With HSEsol, we obtain for Hg2Cd3SeS4 [I-4m2] a ΔE$_f$ of -0.57 eV per atom.
Calculations on double perovskite Sr$_2$LuSbO$_6$ [P2$_1$/c, #14] (ISPIN = 1) with r2SCAN meta-GGA yield a ΔE$_f$ of -2.95 eV per atom.